{"compound": "surface reaction CH3CH(CH3)OH_ads → CH3CH(CH2)OH_ads + H_ads on Mo(110) with 3.6 × 10¹⁴ cm⁻² of preadsorbed PF3", "system": "supercell area of 1.12 nm²", "method": "harmonic transition-state theory on optB88-vdW//rev-vdW-DF2", "remark": "the same calculation in rev-vdW-DF2 missed its lab check on clean surfaces' barriers; any barrier to entering the layer is left out; may be too fast, as any rise to the separated fragments isn't counted", "log10 of the reaction probability per collision from the gas (300 °C, if the layer doesn't block it)": 0.0}
{"compound": "splitting of surface-bound N2H4 into surface-bound NH2NH and H on the ruthenium (10-15) surface already carrying 1.8 cyclopentadienyl ligands per square nanometer", "system": "supercell area of 1.69 nm²", "method": "harmonic transition-state theory on r2SCAN+rVV10//rev-vdW-DF2", "remark": "the same calculation in rev-vdW-DF2 missed its lab check on clean surfaces' barriers; any barrier to entering the layer is left out", "log10 of the reaction probability per collision from the gas (300 °C, if the layer doesn't block it)": 0.0}